DFT results

AgPdZr4 (Cmmm, no. 65); r²SCAN (remark: without LO-TO splitting); top zone-centre optical mode: 217 cm-1
InCuPt2 (Cmmm, no. 65); PET-MAD-S 1.6 (machine-learned potential) (remark: without LO-TO splitting); top zone-centre optical mode: 210 cm-1